Simulation summary

According to r²SCAN+rVV10, amorphous Sb35Ag15Se50 (remark: a learned potential made the glass; this method failed its lab check; its conductivities tend to be low) has a Allen-Feldman thermal conductivity at 300 K of 0.183 W/(m K) and a thermal diffusivity at 300 K of 0.127 mm²/s.